Calculated properties

reduced-density amorphous InGaZnO4 (ρ = 5.24 g cm⁻³), O atom (bonded to 2 In and 1 Ga; 2.83 Å from the defect) at an O vacancy holding one H (charge -1; as H on metal; the missing O was bonded to 2 In and 2 Zn; nearest metals Zn at 2.1 Å, In at 2.2 Å, In at 2.3 Å, Zn at 2.3 Å and Ga at 3.4 Å); DFT (r2SCAN) (remark: such values missed their lab check; a learned potential made the glass; it may ionize in a larger cell; metals trap two of the electrons, and in HSE06 such forms are almost never as stable as charge +1); nuclear quadrupole coupling constant C_Q of ¹⁷O: 5.21 MHz; ηQ: 0.10